{"compound": "amorphous In-Ga-Zn oxide (In:Ga:Zn = 2:1:3)", "system": "O atom (bonded to 1 In, 1 Ga and 1 Zn at 1.79 to 2.13 Å), defect-free, quenched sample 3", "method": "r2SCAN with semicore states", "remark": "such values missed their lab check; a learned potential made the glass", "quadrupole coupling C_Q of ¹⁷O [MHz]": 4.66}
{"compound": "indium gallium oxide (amorphous, 1 In per 1 Ga)", "system": "O atom (bonded to 2 In and 2 Ga; 3.25 Å from the defect) at interstitial H (charge +1; as a hydroxyl; nearest metals Ga at 2.3 Å, Ga at 2.5 Å, In at 2.7 Å, In at 2.8 Å and Ga at 3.3 Å)", "method": "HSE06 on r2SCAN geometries", "remark": "such values missed their lab check; a learned potential made the glass; includes a lasting rearrangement of the glass", "quadrupole coupling C_Q of ¹⁷O [MHz]": 2.51}